First-principles data

Crystal  Symmetry  System  Method  WF [eV]
B2 Mo1 W1  I-4m2, No. 119  (1 0 0) surface, 6.2 Å slab  DFT-PBEsol  4.60